Simulation summary

We ran GAM on the (11-20) Cd2Zn2S3Te surface (R3m, no. 160) (6.1 Å thick film) and found that its ionization energy is 5.60 eV.
We ran GGA-PBEsol on the (11-20) CaAlAsO surface (P6_3mc, no. 186) (5.8 Å thick film) and found that its ionization energy is 4.64 eV.
When a freestanding sheet of Ge2SeTe is calculated with HSE (remark: doubtful), the ionization energy is 4.26 eV.
We ran HSE on the (0 1 0) ZnVO3 surface (Cmcm, no. 63) (20.3 Å thick film) and found that its ionization energy is 7.09 eV.